DFT results

Task: estimate the r²SCAN result for Zr₂V₂Rh [#139].
Answer: ωp 2.87 eV, root-mean-square Fermi velocity 2.74 ×10⁵ m/s, electrical resistivity times electron MFP 18.0 ×10⁻¹⁶ Ω m², minimum plasma energy ħω_p 2.17 eV, ħω_p (max) 3.17 eV and electrical resistivity times electron mean free path (ρ·λ) for transport along the best axis 15.3 ×10⁻¹⁶ Ω m²

Task: estimate the r²SCAN+rVV10 result for Y₄ZnTe₃ [#65].
Answer: ωp 2.45 eV, root-mean-square Fermi velocity 4.48 ×10⁵ m/s, electrical resistivity times electron MFP 39.3 ×10⁻¹⁶ Ω m², minimum plasma energy ħω_p 2.19 eV, ħω_p (max) 2.70 eV and electrical resistivity times electron mean free path (ρ·λ) for transport along the best axis 34.5 ×10⁻¹⁶ Ω m²

Q: What does r²SCAN give for Y₆GaP₂Se₃ [#12]?
A: The ωp is 3.03 eV, the root-mean-square Fermi velocity is 5.63 ×10⁵ m/s, the electrical resistivity times electron MFP is 31.8 ×10⁻¹⁶ Ω m², the minimum plasma energy ħω_p is 2.71 eV, the ħω_p (max) is 3.18 eV and the electrical resistivity times electron mean free path (ρ·λ) for transport along the best axis is 29.1 ×10⁻¹⁶ Ω m².

Q: What does r²SCAN give for Ca₂La₃Ru [#71]?
A: The ωp is 2.34 eV, the root-mean-square Fermi velocity is 2.50 ×10⁵ m/s, the electrical resistivity times electron MFP is 25.2 ×10⁻¹⁶ Ω m², the minimum plasma energy ħω_p is 1.93 eV, the ħω_p (max) is 2.62 eV and the electrical resistivity times electron mean free path (ρ·λ) for transport along the best axis is 20.8 ×10⁻¹⁶ Ω m².

Q: What does r²SCAN give for Sc₆FeCu₅ [#71]?
A: The ωp is 3.45 eV, the root-mean-square Fermi velocity is 3.06 ×10⁵ m/s, the electrical resistivity times electron MFP is 13.9 ×10⁻¹⁶ Ω m², the minimum plasma energy ħω_p is 3.13 eV, the ħω_p (max) is 3.93 eV and the electrical resistivity times electron mean free path (ρ·λ) for transport along the best axis is 11.5 ×10⁻¹⁶ Ω m².

Q: What does r²SCAN+rVV10 give for SrSb [#189]?
A: The ωp is 0.27 eV, the root-mean-square Fermi velocity is 2.53 ×10⁵ m/s, the minimum plasma energy ħω_p is 0.13 eV, the ħω_p (max) is 0.43 eV and the electrical resistivity times electron mean free path (ρ·λ) for transport along the best axis is 916 ×10⁻¹⁶ Ω m².

Q: What does r²SCAN give for TaPd8Al2 [Immm]?
A: The ωp is 3.91 eV, the root-mean-square Fermi velocity is 5.35 ×10⁵ m/s, the electrical resistivity times electron MFP is 18.8 ×10⁻¹⁶ Ω m², the minimum plasma energy ħω_p is 3.07 eV, the ħω_p (max) is 4.58 eV and the electrical resistivity times electron mean free path (ρ·λ) for transport along the best axis is 14.2 ×10⁻¹⁶ Ω m².

Q: What does r²SCAN give for La₁₂Si₆Bi [#204]?
A: The ωp is 1.21 eV, the root-mean-square Fermi velocity is 1.33 ×10⁵ m/s, the electrical resistivity times electron MFP is 52.2 ×10⁻¹⁶ Ω m² and the current spin polarization is -2 %.

Q: What does r²SCAN give for MgCrNi₆ [#123]?
A: The ωp is 3.15 eV, the root-mean-square Fermi velocity is 2.05 ×10⁵ m/s, the electrical resistivity times electron MFP is 14.0 ×10⁻¹⁶ Ω m², the minimum plasma energy ħω_p is 2.20 eV, the ħω_p (max) is 3.53 eV and the electrical resistivity times electron mean free path (ρ·λ) for transport along the best axis is 11.4 ×10⁻¹⁶ Ω m².

Task: estimate the r²SCAN result for CaPt2Al [P63/mmc].
Answer: ωp 5.43 eV, root-mean-square Fermi velocity 7.97 ×10⁵ m/s, electrical resistivity times electron MFP 13.9 ×10⁻¹⁶ Ω m², minimum plasma energy ħω_p 4.68 eV, ħω_p (max) 5.76 eV and electrical resistivity times electron mean free path (ρ·λ) for transport along the best axis 12.7 ×10⁻¹⁶ Ω m²

Q: What does r²SCAN give for Au3BiSb [P-1]?
A: The ωp is 5.06 eV, the root-mean-square Fermi velocity is 7.49 ×10⁵ m/s, the electrical resistivity times electron MFP is 15.4 ×10⁻¹⁶ Ω m², the minimum plasma energy ħω_p is 4.77 eV, the ħω_p (max) is 5.51 eV and the electrical resistivity times electron mean free path (ρ·λ) for transport along the best axis is 13.7 ×10⁻¹⁶ Ω m².

Q: What does r²SCAN give for Ag₁₃Au₃ [#38]?
A: The ωp is 7.90 eV, the root-mean-square Fermi velocity is 12.7 ×10⁵ m/s, the electrical resistivity times electron MFP is 10.3 ×10⁻¹⁶ Ω m², the minimum plasma energy ħω_p is 7.64 eV, the ħω_p (max) is 8.09 eV and the electrical resistivity times electron mean free path (ρ·λ) for transport along the best axis is 9.87 ×10⁻¹⁶ Ω m².

Q: What does r²SCAN give for Mg2NiCu [P4/mmm]?
A: The ωp is 6.04 eV, the root-mean-square Fermi velocity is 7.50 ×10⁵ m/s, the electrical resistivity times electron MFP is 10.7 ×10⁻¹⁶ Ω m², the minimum plasma energy ħω_p is 5.99 eV, the ħω_p (max) is 6.16 eV and the electrical resistivity times electron mean free path (ρ·λ) for transport along the best axis is 10.6 ×10⁻¹⁶ Ω m².

Task: estimate the r²SCAN result for Ti2AgAu [P4mm].
Answer: ωp 3.84 eV, root-mean-square Fermi velocity 4.35 ×10⁵ m/s, electrical resistivity times electron MFP 14.9 ×10⁻¹⁶ Ω m², minimum plasma energy ħω_p 2.87 eV, ħω_p (max) 4.24 eV and electrical resistivity times electron mean free path (ρ·λ) for transport along the best axis 12.1 ×10⁻¹⁶ Ω m²

Q: What does r²SCAN give for LiPb₂OsO₆ [#87]?
A: The ωp is 2.13 eV, the root-mean-square Fermi velocity is 3.23 ×10⁵ m/s, the electrical resistivity times electron MFP is 35.5 ×10⁻¹⁶ Ω m², the minimum plasma energy ħω_p is 0.94 eV, the ħω_p (max) is 2.53 eV and the electrical resistivity times electron mean free path (ρ·λ) for transport along the best axis is 25.6 ×10⁻¹⁶ Ω m².

Task: estimate the r²SCAN result for CaYGa₄ [#191].
Answer: ωp 3.57 eV, root-mean-square Fermi velocity 6.66 ×10⁵ m/s, electrical resistivity times electron MFP 27.0 ×10⁻¹⁶ Ω m², minimum plasma energy ħω_p 2.20 eV, ħω_p (max) 4.08 eV and electrical resistivity times electron mean free path (ρ·λ) for transport along the best axis 21.0 ×10⁻¹⁶ Ω m²

Task: estimate the r²SCAN result for CrPdPt2 [P4/mmm].
Answer: ωp 5.46 eV, root-mean-square Fermi velocity 3.67 ×10⁵ m/s, electrical resistivity times electron MFP 6.74 ×10⁻¹⁶ Ω m², minimum plasma energy ħω_p 5.38 eV, ħω_p (max) 5.51 eV and electrical resistivity times electron mean free path (ρ·λ) for transport along the best axis 6.66 ×10⁻¹⁶ Ω m²

Task: estimate the r²SCAN result for Y₂Pd₄GeSi₃ [#115].
Answer: ωp 5.09 eV, root-mean-square Fermi velocity 6.10 ×10⁵ m/s, electrical resistivity times electron MFP 12.1 ×10⁻¹⁶ Ω m², minimum plasma energy ħω_p 3.67 eV, ħω_p (max) 5.67 eV and electrical resistivity times electron mean free path (ρ·λ) for transport along the best axis 9.93 ×10⁻¹⁶ Ω m²

Task: estimate the r²SCAN+rVV10 result for Th₆RuTe₂ [#189].
Answer: ωp 3.36 eV, root-mean-square Fermi velocity 3.55 ×10⁵ m/s, electrical resistivity times electron MFP 16.6 ×10⁻¹⁶ Ω m², minimum plasma energy ħω_p 2.74 eV, ħω_p (max) 4.34 eV and electrical resistivity times electron mean free path (ρ·λ) for transport along the best axis 10.8 ×10⁻¹⁶ Ω m²

Task: estimate the r²SCAN result for Pd₂Ag₈Au [#12].
Answer: ωp 6.68 eV, root-mean-square Fermi velocity 10.2 ×10⁵ m/s, electrical resistivity times electron MFP 11.7 ×10⁻¹⁶ Ω m², minimum plasma energy ħω_p 6.58 eV, ħω_p (max) 6.84 eV and electrical resistivity times electron mean free path (ρ·λ) for transport along the best axis 11.6 ×10⁻¹⁶ Ω m²

Task: estimate the r²SCAN result for Sc₆PdAs₂Se₃ [#12].
Answer: ωp 2.49 eV, root-mean-square Fermi velocity 3.09 ×10⁵ m/s, electrical resistivity times electron MFP 26.4 ×10⁻¹⁶ Ω m², minimum plasma energy ħω_p 1.91 eV, ħω_p (max) 2.84 eV and electrical resistivity times electron mean free path (ρ·λ) for transport along the best axis 22.3 ×10⁻¹⁶ Ω m²

Q: What does r²SCAN give for Ca4IrZn3 [Pmm2]?
A: The ωp is 3.52 eV, the root-mean-square Fermi velocity is 4.63 ×10⁵ m/s, the electrical resistivity times electron MFP is 20.2 ×10⁻¹⁶ Ω m², the minimum plasma energy ħω_p is 2.38 eV, the ħω_p (max) is 4.59 eV and the electrical resistivity times electron mean free path (ρ·λ) for transport along the best axis is 13.4 ×10⁻¹⁶ Ω m².

Q: What does r²SCAN give for Pd6AgZn [P4/mmm]?
A: The ωp is 6.05 eV, the root-mean-square Fermi velocity is 4.41 ×10⁵ m/s, the electrical resistivity times electron MFP is 7.48 ×10⁻¹⁶ Ω m², the minimum plasma energy ħω_p is 5.99 eV, the ħω_p (max) is 6.17 eV and the electrical resistivity times electron mean free path (ρ·λ) for transport along the best axis is 7.38 ×10⁻¹⁶ Ω m².

Q: What does r²SCAN give for Zr₂O [#136]?
A: The ωp is 3.95 eV, the root-mean-square Fermi velocity is 4.61 ×10⁵ m/s, the electrical resistivity times electron MFP is 14.9 ×10⁻¹⁶ Ω m², the minimum plasma energy ħω_p is 3.94 eV, the ħω_p (max) is 3.98 eV and the electrical resistivity times electron mean free path (ρ·λ) for transport along the best axis is 14.4 ×10⁻¹⁶ Ω m².

Task: estimate the r²SCAN result for Cs₂Na(CO₃)₂ [#166].
Answer: ωp 0.48 eV, root-mean-square Fermi velocity 0.40 ×10⁵ m/s, electrical resistivity times electron MFP 92.3 ×10⁻¹⁶ Ω m², minimum plasma energy ħω_p 0.18 eV, ħω_p (max) 0.58 eV and electrical resistivity times electron mean free path (ρ·λ) for transport along the best axis 66.3 ×10⁻¹⁶ Ω m²

Task: estimate the r²SCAN result for CaY₂MgO [#123].
Answer: ωp 2.05 eV, root-mean-square Fermi velocity 2.13 ×10⁵ m/s, electrical resistivity times electron MFP 27.2 ×10⁻¹⁶ Ω m², minimum plasma energy ħω_p 1.15 eV, ħω_p (max) 2.37 eV and electrical resistivity times electron mean free path (ρ·λ) for transport along the best axis 20.5 ×10⁻¹⁶ Ω m²

Q: What does r²SCAN give for Sr3RhRu2O9 [P-3m1]?
A: The ωp is 3.27 eV, the root-mean-square Fermi velocity is 5.15 ×10⁵ m/s, the electrical resistivity times electron MFP is 25.8 ×10⁻¹⁶ Ω m², the minimum plasma energy ħω_p is 3.24 eV, the ħω_p (max) is 3.32 eV and the electrical resistivity times electron mean free path (ρ·λ) for transport along the best axis is 24.3 ×10⁻¹⁶ Ω m².

Q: What does r²SCAN give for Ba₃Ag₂In₉ [#71]?
A: The ωp is 2.93 eV, the root-mean-square Fermi velocity is 5.84 ×10⁵ m/s, the electrical resistivity times electron MFP is 35.2 ×10⁻¹⁶ Ω m², the minimum plasma energy ħω_p is 2.43 eV, the ħω_p (max) is 3.24 eV and the electrical resistivity times electron mean free path (ρ·λ) for transport along the best axis is 29.4 ×10⁻¹⁶ Ω m².

Task: estimate the r²SCAN result for MgIn₈ [#139].
Answer: ωp 7.79 eV, root-mean-square Fermi velocity 12.2 ×10⁵ m/s, electrical resistivity times electron MFP 10.5 ×10⁻¹⁶ Ω m², minimum plasma energy ħω_p 7.74 eV, ħω_p (max) 7.89 eV and electrical resistivity times electron mean free path (ρ·λ) for transport along the best axis 10.2 ×10⁻¹⁶ Ω m²

Q: What does r²SCAN give for La₃Rh₂Ir [#12]?
A: The ωp is 3.00 eV, the root-mean-square Fermi velocity is 5.01 ×10⁵ m/s, the electrical resistivity times electron MFP is 29.7 ×10⁻¹⁶ Ω m², the minimum plasma energy ħω_p is 2.89 eV, the ħω_p (max) is 3.08 eV and the electrical resistivity times electron mean free path (ρ·λ) for transport along the best axis is 28.1 ×10⁻¹⁶ Ω m².

Q: What does r²SCAN give for CaPdCuGe2 [I-4m2]?
A: The ωp is 5.64 eV, the root-mean-square Fermi velocity is 7.04 ×10⁵ m/s, the electrical resistivity times electron MFP is 11.7 ×10⁻¹⁶ Ω m², the minimum plasma energy ħω_p is 5.29 eV, the ħω_p (max) is 6.27 eV and the electrical resistivity times electron mean free path (ρ·λ) for transport along the best axis is 10.5 ×10⁻¹⁶ Ω m².

Q: What does r²SCAN give for Mg₆Pt₅ [#65]?
A: The ωp is 5.32 eV, the root-mean-square Fermi velocity is 7.69 ×10⁵ m/s, the electrical resistivity times electron MFP is 14.6 ×10⁻¹⁶ Ω m², the minimum plasma energy ħω_p is 3.73 eV, the ħω_p (max) is 6.13 eV and the electrical resistivity times electron mean free path (ρ·λ) for transport along the best axis is 11.0 ×10⁻¹⁶ Ω m².